Computed values

SrPt2CuSi2 (10-10) surface (#164), 7.2 Å film by r2SCAN => specific surface energy 1.62 J m-2